Calculations on a Ga atom (neighbours O at 1.92, 1.98, 1.99 and 2.02 Å; H at 1.61 Å; nearest metal Ga at 2.90 Å; 1.61 Å from the defect) at an O vacancy holding one H (charge -1; as H on metal; the missing O was bonded to 3 Ga; nearest metals Ga at 1.9 Å, Ga at 2.0 Å, Ga at 2.6 Å, Ga at 3.2 Å and Ga at 3.4 Å) in non-crystalline In-Ga oxide of metal composition In:Ga = 1:5 with r2SCAN meta-GGA (remark: such values missed their lab check; a learned potential made the glass; metals trap two of the electrons, and in HSE06 such forms are almost never as stable as charge +1; the sign means little, as η is near 1) yield a ⁷¹Ga QCC (C_Q) of 22.6 MHz and a quadrupole asymmetry parameter η of 0.94.

With LAK on r²SCAN geometries, we obtain for a Ga atom (bonded to 4 O at 1.84 to 1.87 Å) in a-InGaZnO₄ (cooling rate 3 K/ps) (quenched, defect-free, sample ID 2) (remark: such values missed their lab check; a learned potential made the glass) a ⁷¹Ga QCC (C_Q) of 10.2 MHz.

Calculations on a Ga atom (bonded to 5 O; 2.41 Å from the defect) at an O vacancy (charge 0; the missing O was bonded to 3 Ga; nearest metals Ga at 1.3 Å, Ga at 1.7 Å, Ga at 2.4 Å, Ga at 3.3 Å and Ga at 3.7 Å) in amorphous Ga2O3 with r2SCAN meta-GGA (remark: such values missed their lab check; a learned potential made the glass) yield a ⁷¹Ga QCC (C_Q) of 11.0 MHz and a quadrupole asymmetry parameter η of 0.62.

Calculations on a Ga atom (bonded to 4 O; 3.59 Å from the defect) at an O vacancy (charge +2; the missing O was bonded to 2 Ga and 1 Zn; nearest metals Zn at 1.9 Å, Ga at 2.2 Å, Zn at 2.5 Å, Zn at 2.6 Å and Ga at 2.9 Å) in amorphous multicomponent oxide with In, Ga and Zn cations in a mole ratio of 1:1:2 with LAK on r²SCAN geometries (remark: such values missed their lab check; a learned potential made the glass; includes a lasting rearrangement of the glass) yield a ⁷¹Ga QCC (C_Q) of 12.3 MHz.

Calculations on a Ga atom (with a share of the trapped electrons; neighbours O at 1.82, 2.00 and 2.01 Å; H at 2.18 Å; nearest metal Ga at 2.46 Å; 1.61 Å from the defect) at an O vacancy holding one H (charge -1; as H on metal; the missing O was bonded to 2 Ga and 1 Zn; nearest metals Ga at 1.6 Å, Ga at 1.7 Å, Zn at 2.1 Å, Zn at 2.6 Å and Zn at 3.5 Å) in non-crystalline Ga-Zn oxide of metal composition Ga:Zn = 1:2 with HSE06 on r²SCAN geometries (remark: such values missed their lab check; a learned potential made the glass; metals trap two of the electrons, and in HSE06 such forms are almost never as stable as charge +1) yield a ⁷¹Ga QCC (C_Q) of -34.1 MHz and a quadrupole asymmetry parameter η of 0.73.

With r2SCAN meta-GGA, we obtain for a Ga atom (bonded to 6 O; 3.72 Å from the defect) at an O vacancy holding one H (charge +1; as H on metal; the missing O was bonded to 2 Ga and 1 Zn; nearest metals Ga at 1.9 Å, Zn at 1.9 Å, Ga at 2.4 Å, Ga at 2.4 Å and Ga at 3.4 Å) in amorphous multicomponent oxide with In, Ga and Zn cations in a mole ratio of 2:1:1 (remark: such values missed their lab check; a learned potential made the glass; the sign means little, as η is near 1) a ⁷¹Ga QCC (C_Q) of -15.2 MHz and a quadrupole asymmetry parameter η of 0.90.

With r2SCAN meta-GGA, we obtain for a Ga atom (bonded to 5 O; 3.82 Å from the defect) at interstitial H (charge -1; as H on metal; nearest metals Zn at 1.6 Å, In at 2.2 Å, Ga at 2.2 Å, Ga at 3.3 Å and Zn at 3.6 Å) in amorphous multicomponent oxide with In, Ga and Zn cations in a mole ratio of 1:2:1 (remark: such values missed their lab check; a learned potential made the glass; usually not the lowest form at this charge; includes a lasting rearrangement of the glass; the sign means little, as η is near 1) a ⁷¹Ga QCC (C_Q) of -21.2 MHz and a quadrupole asymmetry parameter η of 0.97.

Calculations on a Ga atom (neighbours O at 1.90, 1.91, 1.95 and 1.97 Å; H at 1.67 Å; nearest metal Zn at 2.88 Å; 1.67 Å from the defect) at interstitial H (charge -1; as H on metal; nearest metals Ga at 1.7 Å, Zn at 1.7 Å, In at 3.0 Å, Ga at 3.0 Å and In at 3.2 Å) in amorphous In-Ga-Zn oxide (In:Ga:Zn = 2:2:1) with r2SCAN meta-GGA (remark: such values missed their lab check; a learned potential made the glass; usually not the lowest form at this charge; includes a lasting rearrangement of the glass; the sign means little, as η is near 1) yield a ⁷¹Ga QCC (C_Q) of -13.7 MHz and a quadrupole asymmetry parameter η of 0.99.

With LAK on r²SCAN geometries, we obtain for a Ga atom (bonded to 4 O at 1.80 to 1.86 Å) in amorphous In-Ga oxide (In:Ga = 1:2) (defect-free, quenched sample 2) (remark: such values missed their lab check; a learned potential made the glass) a ⁷¹Ga QCC (C_Q) of 17.7 MHz.

With HSE06 on r²SCAN geometries, we obtain for a Ga atom (bonded to 5 O; to 4 O without the defect; 2.96 Å from the defect) at an O vacancy holding one H (charge -1; as H on metal; the missing O was bonded to 3 Ga; nearest metals Ga at 1.5 Å, Ga at 1.7 Å, Ga at 1.9 Å, Ga at 3.3 Å and Ga at 3.5 Å) in non-crystalline Ga-Zn oxide of metal composition Ga:Zn = 5:1 (remark: such values missed their lab check; a learned potential made the glass; metals trap two of the electrons, and in HSE06 such forms are almost never as stable as charge +1; the sign means little, as η is near 1) a ⁷¹Ga QCC (C_Q) of -21.8 MHz.

With r2SCAN meta-GGA, we obtain for a Ga atom (bonded to 4 O at 1.81 to 1.91 Å) in amorphous multicomponent oxide with In, Ga and Zn cations in a mole ratio of 1:3:6 (quenched, defect-free, sample ID 1) (remark: such values missed their lab check; a learned potential made the glass) a ⁷¹Ga QCC (C_Q) of -15.9 MHz and a quadrupole asymmetry parameter η of 0.68.

With r2SCAN meta-GGA, we obtain for a Ga atom (with a share of the trapped electrons; neighbours O at 1.84, 1.85 and 1.89 Å; nearest metal Ga at 2.87 Å; 1.67 Å from the defect) at an O vacancy (charge 0; the missing O was bonded to 2 Ga and 1 Zn; nearest metals Ga at 1.6 Å, Ga at 1.7 Å, Zn at 1.8 Å, Ga at 3.7 Å and Zn at 3.9 Å) in amorphous multicomponent oxide with In, Ga and Zn cations in a mole ratio of 1:3:2 (remark: such values missed their lab check; a learned potential made the glass) a ⁷¹Ga QCC (C_Q) of -15.6 MHz and a quadrupole asymmetry parameter η of 0.46.